Computed values

compound & system & functional & remark & result \\
\hline
amorphous In-Ga-Zn oxide (In:Ga:Zn = 4:1:1) & O atom (bonded to 4 In; 3.46 Å from the defect) at interstitial H (charge +1; as a hydroxyl; nearest metals In at 2.4 Å, In at 2.6 Å, In at 2.7 Å, Ga at 2.8 Å and Ga at 2.8 Å) & DFT-r2SCAN & not checked against measurements; a learned potential made the glass; includes a lasting rearrangement of the glass; without the cell's charged background, about 0.2 eV higher per unit of positive charge; with the core hole its sign may differ & O 1s BE shift (initial state only) vs. mean O BE of the defect-free film 0.16 eV; defect-induced initial-state shift in the O 1s binding energy of the same atom 0.09 eV \\
amorphous In-Ga-O with In:Ga = 1:2 & O atom (bonded to 1 In and 2 Ga; 2.83 Å from the defect) at interstitial H (charge +1; as a hydroxyl; nearest metals Ga at 2.4 Å, In at 2.6 Å, In at 2.7 Å, In at 2.9 Å and Ga at 3.1 Å) & DFT-r2SCAN & not checked against measurements; a learned potential made the glass; without the cell's charged background, about 0.2 eV higher per unit of positive charge; with the core hole its sign may differ & O 1s BE shift (initial state only) vs. mean O BE of the defect-free film -0.32 eV; defect-induced initial-state shift in the O 1s binding energy of the same atom -0.25 eV \\
amorphous 3:1:2 indium-gallium-zinc oxide & O atom (bonded to 3 In and 1 Zn; 3.53 Å from the defect) at an O vacancy holding one H (charge +1; as H on metal; the missing O was bonded to 3 In and 1 Ga; nearest metals Ga at 1.9 Å, In at 2.2 Å, In at 2.3 Å, In at 2.7 Å and Zn at 3.0 Å) & DFT-r2SCAN & not checked against measurements; a learned potential made the glass; without the cell's charged background, about 0.2 eV higher per unit of positive charge; with the core hole its sign may differ & O 1s BE shift (initial state only) vs. mean O BE of the defect-free film 0.25 eV; defect-induced initial-state shift in the O 1s binding energy of the same atom 0.04 eV \\
amorphous Ga-Zn-O with Ga:Zn = 2:1 & O atom (bonded to 2 Ga and 1 Zn; 3.24 Å from the defect) at an O vacancy (charge 0; the missing O was bonded to 2 Ga and 1 Zn; nearest metals Ga at 1.4 Å, Ga at 1.5 Å, Zn at 2.1 Å, Zn at 3.1 Å and Ga at 3.1 Å) & DFT-r2SCAN & not checked against measurements; a learned potential made the glass; with the core hole its sign may differ & O 1s BE shift (initial state only) vs. mean O BE of the defect-free film -0.13 eV; defect-induced initial-state shift in the O 1s binding energy of the same atom -0.07 eV \\
amorphous In-Ga oxide (In:Ga = 1:1) & O atom (bonded to 1 In and 2 Ga; to 2 In and 2 Ga without the defect; 3.07 Å from the defect) at interstitial H (charge -1; as H on metal; nearest metals Ga at 1.5 Å, In at 2.3 Å, Ga at 3.2 Å, In at 3.3 Å and Ga at 3.3 Å) & DFT-r2SCAN & not checked against measurements; a learned potential made the glass; usually not the lowest form at this charge; without the cell's charged background, about 0.2 eV higher per unit of positive charge; with the core hole its sign may differ & O 1s BE shift (initial state only) vs. mean O BE of the defect-free film 0.50 eV; defect-induced initial-state shift in the O 1s binding energy of the same atom 0.03 eV \\
glassy Ga2O3 & O atom (neighbours Ga at 1.86 Å (which has 4 O), Ga at 1.92 Å (5 O), Ga at 1.98 Å (6 O)), quenched structure 8, no defects & DFT-r2SCAN & not checked against measurements; a learned potential made the glass & O 1s BE shift (initial state only) vs. mean O BE of the defect-free film -0.80 eV \\
amorphous In-Zn oxide (In:Zn = 1:5) & O atom (bonded to 2 In and 2 Zn; 3.28 Å from the defect) at two interstitial H from a split H2 (charge 0; as one H on metal and a hydroxyl; the metals nearest to either H are Zn at 1.6 Å, Zn at 2.4 Å, Zn at 2.5 Å, In at 2.6 Å and In at 2.7 Å) & DFT-r2SCAN & not checked against measurements; a learned potential made the glass; includes a lasting rearrangement of the glass; with the core hole its sign may differ & O 1s BE shift (initial state only) vs. mean O BE of the defect-free film 0.04 eV; defect-induced initial-state shift in the O 1s binding energy of the same atom 0.03 eV \\
amorphous 2:3:1 indium-gallium-zinc oxide & O atom (bonded to 1 In, 1 Ga and 1 Zn; 3.83 Å from the defect) at an O vacancy with one H 3.4 Å away (charge -1; as H on metal; the missing O was bonded to 2 In, 1 Ga and 1 Zn; the metals nearest to the vacant site are In at 1.5 Å, In at 1.8 Å, In at 2.6 Å, In at 2.8 Å and Ga at 3.4 Å) & DFT-r2SCAN & not checked against measurements; a learned potential made the glass; metals trap two of the electrons, and in HSE06 such forms are almost never as stable as charge +1; without the cell's charged background, about 0.2 eV higher per unit of positive charge; with the core hole its sign may differ & O 1s BE shift (initial state only) vs. mean O BE of the defect-free film -0.03 eV; defect-induced initial-state shift in the O 1s binding energy of the same atom -0.20 eV \\
amorphous 2:1:3 indium-gallium-zinc oxide & O atom (bonded to 1 In and 3 Zn; 2.56 Å from the defect) at an O vacancy (charge 0; the missing O was bonded to 3 In and 1 Zn; nearest metals In at 2.2 Å, In at 2.3 Å, Zn at 2.4 Å, Zn at 3.2 Å and Zn at 3.2 Å) & DFT-r2SCAN & not checked against measurements; a learned potential made the glass; it may ionize in a larger cell; includes a lasting rearrangement of the glass; with the core hole its sign may differ & O 1s BE shift (initial state only) vs. mean O BE of the defect-free film 0.50 eV; defect-induced initial-state shift in the O 1s binding energy of the same atom 0.03 eV \\
melt-quenched amorphous InGaZnO4 (quench rate 3 K/ps) & O atom (bonded to 1 In, 1 Ga and 1 Zn; 3.52 Å from the defect) at interstitial H (charge +1; as a hydroxyl; nearest metals Ga at 2.4 Å, Zn at 2.5 Å, In at 2.9 Å, Zn at 3.0 Å and Ga at 3.3 Å) & DFT-r2SCAN & not checked against measurements; a learned potential made the glass; without the cell's charged background, about 0.2 eV higher per unit of positive charge; with the core hole its sign may differ & O 1s BE shift (initial state only) vs. mean O BE of the defect-free film -0.05 eV; defect-induced initial-state shift in the O 1s binding energy of the same atom 0.04 eV \\
amorphous 1:4:1 indium-gallium-zinc oxide & O atom (bonded to 3 Ga; 2.42 Å from the defect) at interstitial H (charge -1; as a hydroxyl; nearest metals Ga at 2.4 Å, In at 2.4 Å, Ga at 2.5 Å, Zn at 2.6 Å and Ga at 2.7 Å) & DFT-r2SCAN & not checked against measurements; a learned potential made the glass; metals trap two of the electrons, and in HSE06 such forms are almost never as stable as charge +1; without the cell's charged background, about 0.2 eV higher per unit of positive charge; with the core hole its sign may differ & O 1s BE shift (initial state only) vs. mean O BE of the defect-free film 0.63 eV; defect-induced initial-state shift in the O 1s binding energy of the same atom 0.29 eV \\
amorphous In-Ga-Zn oxide (In:Ga:Zn = 3:1:1) & O atom (bonded to 4 In; 3.49 Å from the defect) at an O vacancy (charge +2; the missing O was bonded to 2 In and 2 Zn; nearest metals Zn at 2.2 Å, In at 2.5 Å, Zn at 2.6 Å, In at 2.7 Å and Zn at 3.6 Å) & DFT-r2SCAN & not checked against measurements; a learned potential made the glass; without the cell's charged background, about 0.2 eV higher per unit of positive charge; with the core hole its sign may differ & O 1s BE shift (initial state only) vs. mean O BE of the defect-free film 0.78 eV; defect-induced initial-state shift in the O 1s binding energy of the same atom 0.18 eV \\